r2SCAN-D4//ωB97X-D3(BJ) predicts that ion-pair production in the gas phase (e + SiClBr2 → SiBr2⁺ + Cl⁻ + e) (remark: not checked against measurements) has a thermochemical onset at 0 K of 8.56 eV.
r2SCAN gives MoSi2 (molybdenum disilicide) (No. 139) (C11b structure, in hydrostatic tension) a lowest acoustic tensor eigenvalue ρv² at 10% average linear strain of 68.0 GPa.
RPBE//r2SCAN+rVV10 gives the etch step (*O)3SiF + CF3(g) → (*O)2SiF• + *OCF3 (CF3• breaking the Si-O back bond, from the O side) on α-cristobalite SiO2(101) with an F coverage of 4.9 nm⁻² (1.63 nm² cell) (remark: not checked against measurements) an initial-state adsorption energy E_ads (negative values indicate binding) of 0.17 eV and a best-site reaction energy, ΔEr, with the separated reactants as the zero of energy of 2.22 eV.
r2SCAN predicts that off-center substitutional N at the Si site in HfSi2 (hafnium disilicide) (No. 63) (the 4c Si site whose nearest neighbor is Si at 2.58 Å) (remark: not checked against measurements) has a formation energy relative to the most stable N site in the extreme Hf-rich limit, where a native defect has zero formation energy of 0.91 eV, a formation energy relative to the most stable N site in the extreme Si-rich limit, where a native defect has zero formation energy of 2.15 eV and a defect formation energy relative to the lowest-energy N site, with chemical potentials halfway between their extremes of 0.96 eV.